[band alignment in G0W0 (on r2SCAN's bands)] Ba₂BiScO₆ (100) (No. 225), against: water (remark: from the mean of two faces 1.6 eV apart): limiting margin for splitting neutral water by G0W0 at the most stable face = 0.85 eV